DFT results

clean TiN(100), reaction MoO2Cl2 → MoO2Cl* + Cl* at a full inhibitor layer of bis(dimethylamino)dimethylsilane (bound by SiMe2(NMe2)2 → SiC4H12N* + C2H6N*; 1.1 per nm²), less one molecule per cell,, 1.78 nm² surface unit cell | r2SCAN+rVV10 (remark: its electronic state is in doubt) | Bader charge of the reacting Ti atom at the transition state: 1.90 e | Bader charge of the reacting Mo atom at the transition state: 1.69 e | Bader charge of the reacting Cl atom at the transition state: -0.74 e